adsorbate-free wurtzite-type ZnO(10-10), surface Zn atom (bonded to 3 O, and to O of the adsorbate; level with the adsorbate-free surface's top heavy atom) beside intact adsorbed MeOH, surface coverage 0.75 nm⁻² / r2SCAN+rVV10 / shortest bond length Zn-O 1.87 Å / longest bond length Zn-O 2.00 Å / bond length Zn-O (to the adsorbate) 2.03 Å